Simulation summary

Calculations on BaCaNiSbO6 (space group F-43m, #216) with PET-OMAD-S (machine-learned potential) (remark: doubtful: the cell and its end members may not have kept one structure) yield a formation energy referenced to the Fm-3m phases of Ba2NiSbO6 and Ca2NiSbO6 of 18.78 meV per atom.

With MACE-MPA-0 (machine-learned potential), we obtain for ZrIn6 (space group Fm-3m, #225) a formation energy from the elements of -0.15 eV/atom.

With r2SCAN+rVV10, we obtain for SnWPt2S4Se4 (space group C2/m, #12) a formation energy from the elements of -0.49 eV/atom.

Calculations on K2NaSc3Se6 (space group Cm) with r2SCAN yield a mean bond length at the K site for 6-fold coordination of 3.217 Å and a mean bond length at the Na site for 6-fold coordination of 3.180 Å.

Calculations on Ta3NbV2C6 (space group P3m1) with PBEsol yield a bulk modulus of 328 GPa.

With HSE06, we obtain for quaternary Heusler MnCoNiSn a wavenumber of the lowest-lying optical phonon at the Brillouin zone centre (negative if imaginary) of 188.8 1/cm.

Calculations on Rh2In3 (space group P-3m1, #164) with HISS yield an atomic volume of 18.8 Å3/atom.

Calculations on CaZr2Ni2 (space group I4/mmm, #139) with PBEsol yield an atomic volume of 19.7 Å3/atom.

With PBEsol, we obtain for Cs2YScS4 (space group P-3m1) a second-order elastic constant C33 of 100.0 GPa, a second-order elastic constant C44 of 27.70 GPa, an isotropic Poisson ratio (VRH) of 0.252, an isotropic aggregate V_P of 4.537 km s⁻¹, a polycrystalline transverse sound velocity of 2.613 km s⁻¹ and an elastic-constant Debye temperature T_D of 290.6 K.

Calculations on Al2GaB6 (space group R-3m, #166) with PET-OMat-S (machine-learned potential) yield a formation energy from the elements of 0.14 eV/atom.

Calculations on Ti2SiC (space group P4/mmm, #123) (uniaxially strained by +1% along [100], zero transverse strain) with HSE06 (remark: without LO-TO splitting) yield a maximum zone-center phonon frequency (no LO-TO splitting) of 550 1/cm.

Calculations on CaSnSe2 (space group R-3m, #166) with HSE06 yield an effective mass of electrons of 0.22 m₀.

Calculations on Hf5Cr (space group P4/mmm, #123) with PBEsol yield a wavenumber of the lowest-lying optical phonon at the Brillouin zone centre (negative if imaginary) of 50.54 1/cm.

Calculations on IrRhCdIn (space group F-43m, #216) with r2SCAN yield a wavenumber of the lowest-lying optical phonon at the Brillouin zone centre (negative if imaginary) of 133.9 1/cm.

With rVV10, we obtain for Mo3S2Se3Te (space group Cm, #8) an atomic volume of 21.2 Å3/atom.

With CAM-B3LYP, we obtain for AgGa4AlSe8 (space group P-42m, #111) a theoretical min. direct gap of 4.261 eV.